DFT results

When *CH3C(C)C(CH2)CH3 + *O → *CH3C(CH2)C(C)CH2 + *OH on Ru(10-15) is calculated with rev-vdW-DF2, the length of the breaking C-H bond in the transition state is 1.43 Å, the transition-state H–O distance for the bond being formed is 1.20 Å, the magnitude of the imaginary frequency at the transition state in the rigid-slab approximation is 1403 cm-1, the net Bader charge of the adsorbate at the transition state is -1.33 e and the ΔE_ZPE‡ for the forward reaction is -0.11 eV.